Crystal & Symmetry & Case & Functional & Result \\
\hline
RbO2 & - & (100) film, about 10 Å thick, with K for the outermost Rb & DFT-PBEsol & density of states within about 0.2 eV of the Fermi level 1.989 states/eV per atom \\
manganese iron boride MnFeB$_3$ & Cmcm & - & r2SCAN+rVV10 & density of states within about 0.2 eV of the Fermi level 0.424 states/eV per atom; spin polarisation near the Fermi level -31.03 %; largest spin moment on one atom 2.204 μB \\